RuO2 in P42/mnm by r²SCAN (remark: run without spin, though r2SCAN would give the crystal moments) -> mean net atomic charge of Ru from Bader (QTAIM) analysis 1.82 e, mean net atomic charge of O from Bader (QTAIM) analysis -0.91 e
am-Ru₅₀Ta₅₀, without spin by r²SCAN (remark: a learned potential made the glass) -> Bader charge of ruthenium, averaged over all Ru atoms -1.00 e, Bader charge of tantalum, averaged over all Ta atoms 1.00 e
random hcp Ru0.917Pt0.083 alloy by r²SCAN -> mean QTAIM (Bader) charge of Ru 0.05 e, mean QTAIM (Bader) charge of Pt -0.54 e